{"compound": "Na2Gd7C4F7", "space_group": "R-3m", "method": "GGA-PBE", "largest atomic magnetic moment [μB]": 6.93, "magnetisation μ_0M [T]": 0.25, "Fermi-level spin polarization magnitude [%]": 100}
{"compound": "Cu2Co3O8", "space_group": "C2/m", "method": "r²SCAN", "largest atomic magnetic moment [μB]": 0.76, "magnetisation μ_0M [T]": 0.48, "Fermi-level spin polarization magnitude [%]": 100, "ferromagnetic stabilization energy relative to the lowest competing magnetic order [meV per magnetic atom]": 8}